Calculated properties

Formula; Symmetry; Functional; Result
Bi3CeS6; P21/m; r2SCAN+rVV10; mean atomic volume 25.7 A^3/atom
La10MgTi7O30; P3; r2SCAN; enthalpy of formation -3.62 eV atom⁻¹
W3CsBr3Cl4; P-31c; HSE06; "calculated direct gap Eg^dir 4.21 eV; calculated E_gap with SO coupling 4.06 eV"
SnIn; Cmmm; r2SCAN; "electric field gradient Vzz at In 6.73 ×10²¹ V/m²; In-site field-gradient asymmetry parameter 0.02; absolute value of the nuclear quadrupole coupling constant of indium 126 MHz; highest NQR transition frequency for In 20.9 MHz; electric field gradient Vzz at Sn 5.51 ×10²¹ V/m²; Sn-site field-gradient asymmetry parameter 0.27"
Fe4CuSr10O20; I4/m; r2SCAN+U; enthalpy of formation -2.43 eV atom⁻¹
Fe2PdPt; Cmmm; r2SCAN; average interband ε₂ between 800 and 2500 nm 21
Co7H4P6O24; P-1; r2SCAN+U shifted to the HSE06 gap; "index of refraction at 33° to the a-axis for a wavelength of 589 nm 1.71; refractive index at 589 nm at 35° to the c axis 1.73; n(589 nm) at 33° from the b axis 1.75"
Ba6SrCa2; Fmmm; r2SCAN; Ca local moment 0.04 μB